{"formula": "La2PTe", "sg": "No. 166", "xc": "DFT (r2SCAN)", "formation energy [eV per atom]": -1.91}
{"formula": "Cd2ZnS3", "sg": "No. 44", "xc": "DFT (r2SCAN)", "formation energy [eV per atom]": -0.85}